Formula  Symmetry  Case  Functional  Strain normal to the (0001) plane [%]
SnGeSb2Te5  R3m  -2.4% biaxial strain in the (0001) plane  r²SCAN+rVV10  2.464
Al2Ti5C3 MAX phase  -  (0001)-plane biaxial strain: +1.5%  r2SCAN meta-GGA  -0.643